Simulation summary

We ran LDA (VWN) on a (11-20)-oriented surface of rhombohedral Ag3 Cu4 (R-3m) (film 6.8 angstroms in thickness) and found that its theoretical band-gap energy is 0.00 eV.

We ran PET-OMat-S (machine-learned potential) on Ta2Ti3C5 (Immm) and found that its formation energy from the elements is -0.85 eV per atom.

We ran rigid-ion Morse (force field) on trigonal Ca2 O3 Sr1 (P-3m1) and found that its cell volume per atom is 14.6 Å^3/atom.

When Zr substituting for Hf in Hf2WCr3 (R-3m) (25% Zr) is calculated with mBEEF, the density of states N(E) averaged over approximately EF ± 0.4 eV is 0.702 states/eV per atom.